{"compound": "KAgC₂", "space_group": "P4/mmm", "method": "r²SCAN", "G_VRH [GPa]": 15.66, "isotropic Young's modulus in the Voigt–Reuss–Hill (VRH) scheme [GPa]": 40.49, "elastic constant C11 [GPa]": 29.92, "elastic constant C12 [GPa]": 15.16, "elastic constant C13 [GPa]": 1.99, "elastic constant C33 [GPa]": 297.4}
{"compound": "HfZrBi", "space_group": "I4mm", "system": "(110) facet, 10.6 Å thick", "method": "HLE17", "calculated bandgap energy [eV]": 0.0}
{"compound": "Ti4NiAl7", "space_group": "Immm", "system": "(001) surface, 12.0 Å film", "method": "r²SCAN", "work function [eV]": 4.3}
{"compound": "Hf5IrGa2", "space_group": "Fmmm", "system": "Sc substituting for Hf (6-fold site), 1 in 20", "method": "r²SCAN+SOC", "remark": "doubtful: it includes the strain energy of another functional's geometry", "substitutional energy [eV]": 0.0}
{"compound": "thortveitite-type scandium pyrogermanate", "system": "vanadium incorporated on the Ge sublattice, doped with 25% vanadium", "method": "r²SCAN", "calculated energy of the lowest unoccupied state relative to the highest occupied state [eV]": 0.703}
{"compound": "YNi4Ga2Al", "space_group": "R-3m", "system": "(10-10) surface, 3.5 Å film", "method": "HSE", "remark": "doubtful", "average DOS within approximately ±0.2 eV of the Fermi level [states/eV per atom]": 0.324}
{"compound": "TiGe₃O₈", "space_group": "Pmmm", "system": "Sb incorporated on the Ge sublattice (site 2 of 3), on 1 of 9 sublattice sites", "method": "optB86b-vdW", "calculated energy of the lowest unoccupied state relative to the highest occupied state [eV]": 0.000}
{"compound": "Cr₂AsPS₈", "space_group": "Cm", "method": "optB88-vdW", "remark": "doubtful: it includes the strain energy of another functional's geometry", "formation energy per atom [eV/atom]": -0.5}
{"compound": "Co", "space_group": "P6/mmm", "system": "(0001) surface, 5.6 Å film", "method": "LDA", "average DOS within approximately ±0.2 eV of the Fermi level [states/eV per atom]": 1.277, "electron spin polarization in an energy window around E_F [%]": -56.32, "max. atomic spin moment m_s [Bohr magnetons]": 1.908}
{"compound": "Sr3Cu2Fe2As4", "space_group": "P-3m1", "system": "neutral As-on-Fe antisite, 33-atom cell, from the pure elements", "method": "r²SCAN", "formation energy E_f [eV]": 0.8}
{"compound": "BaO₆Cl₂", "space_group": "Fdd2", "system": "(010) facet, 13.3 Å thick", "method": "r²SCAN+rVV10", "CBM depth below vacuum [eV]": 1.5}
{"compound": "KYO2", "space_group": "P63/mmc", "system": "(11-20) surface, 8.6 Å film", "method": "HSE", "CBM depth below vacuum [eV]": 0.8}
{"compound": "chalcopyrite CuInS2", "space_group": "I-42d", "system": "B substituting for Cu, 1 in 8", "method": "r²SCAN+D3(BJ)", "remark": "doubtful", "substitutional energy [eV]": 2.9}
{"compound": "Ga₄Al₃P₇", "space_group": "Imm2", "system": "Ge incorporated on the Ga sublattice (site 1 of 2), on 1 of 8 sublattice sites", "method": "GGA-PBEsol", "substitutional energy [eV]": 1.5}
{"compound": "Mg₂CdZnTe₄", "space_group": "Cm", "method": "GGA-PBEsol", "average volume per atom [A^3/atom]": 32}
{"compound": "Y₄Pd₂Ag", "space_group": "R-3m", "method": "BEEF-vdW", "remark": "doubtful: it includes the strain energy of another functional's geometry", "formation energy per atom [eV/atom]": -0.5}
{"compound": "MnFeCoNi", "space_group": "I-4m2", "system": "neutral C interstitial, 32-atom cell", "method": "GGA-PBEsol", "average DOS within approximately ±0.4 eV of the Fermi level [states/eV per atom]": 1.286, "electron spin polarization in an energy window around E_F [%]": 22.85, "total spin moment m_s of the cell [Bohr magnetons]": 29.75, "max. atomic spin moment m_s [Bohr magnetons]": 1.877}
{"compound": "Ti₂CN", "space_group": "P-1", "system": "Si incorporated on the C sublattice (site 1 of 2), on 1 of 6 sublattice sites", "method": "HSE", "substitutional energy [eV]": 4.6}
{"compound": "NiAu₂Sn₄", "space_group": "C2/m", "system": "(001) facet, 17.3 Å thick", "method": "r²SCAN+rVV10", "average DOS within approximately ±0.2 eV of the Fermi level [states/eV per atom]": 0.397}
{"compound": "WRu2Al", "space_group": "Fm-3m", "system": "(110) surface, 8.6 Å film", "method": "r²SCAN", "average DOS within approximately ±0.2 eV of the Fermi level [states/eV per atom]": 0.597}
{"compound": "LiMoS₂", "space_group": "P-1", "method": "HISS", "calculated largest energy gap near the Fermi level [eV]": 1.771, "calculated energy of the lowest unoccupied state relative to the highest occupied state [eV]": 1.771}
{"compound": "PdSeI₂", "space_group": "P-1", "method": "HSE", "calculated bandgap energy [eV]": 0.8}
{"compound": "V₅RhPt₄", "space_group": "P4/mmm", "method": "PET-OMat-S (machine-learned potential)", "G_VRH [GPa]": 122.8, "isotropic Young's modulus in the Voigt–Reuss–Hill (VRH) scheme [GPa]": 312.2, "elastic constant C11 [GPa]": 470.8, "elastic constant C12 [GPa]": 58.32, "elastic constant C13 [GPa]": 157.4, "elastic constant C33 [GPa]": 359.5}
{"compound": "PdAl₄Si", "space_group": "R-3m", "method": "vdW-DF-cx", "average DOS within approximately ±0.2 eV of the Fermi level [states/eV per atom]": 0.314}
{"compound": "PdNiAu₆", "space_group": "I4/mmm", "system": "(100) facet, 6.0 Å thick", "method": "GGA-PBEsol", "work function [eV]": 5.4}
{"compound": "SrYPb₆", "space_group": "Fm-3m", "system": "Sn incorporated on the Pb sublattice, on 1 of 24 sublattice sites", "method": "r²SCAN", "cell parameter a [Å]": 9.843, "⟨d⟩ from the doped site to its 12 NNs [Å]": 3.455, "relative change in volume per atom [%]": -0.315}
{"compound": "dihafnium silicide (Hf₂Si)", "space_group": "I4/mcm", "system": "Cd incorporated on the Si sublattice, doped with 25% cadmium", "method": "GGA-PBEsol", "average DOS within approximately ±0.4 eV of the Fermi level [states/eV per atom]": 0.684}
{"compound": "TiTa₂Mo", "space_group": "Immm", "system": "(010) facet, 9.2 Å thick", "method": "LDA", "remark": "doubtful: it includes the strain energy of another functional's geometry", "surface energy per unit area [J/m2]": 2.5}
{"compound": "NpCuPO", "space_group": "P4/nmm", "system": "Y incorporated on the Np sublattice, on 1 of 8 sublattice sites", "method": "LDA", "remark": "doubtful: it includes the strain energy of another functional's geometry", "substitutional energy [eV]": -1.8}
{"compound": "Heusler MnCo₂Si", "system": "Na incorporated on the Si sublattice, on 1 of 8 sublattice sites", "method": "r²SCAN+rVV10", "average DOS within approximately ±0.4 eV of the Fermi level [states/eV per atom]": 0.360, "electron spin polarization in an energy window around E_F [%]": 71.86, "total spin moment m_s of the cell [Bohr magnetons]": 37.02, "max. atomic spin moment m_s [Bohr magnetons]": 3.143}
{"compound": "Cd₅HgTe₆", "space_group": "C2", "method": "GGA-PBEsol", "remark": "without LO-TO splitting", "top zone-centre optical mode [1/cm]": 154}
{"compound": "MgIn₂Ga", "space_group": "I-4m2", "method": "r²SCAN", "average volume per atom [A^3/atom]": 22}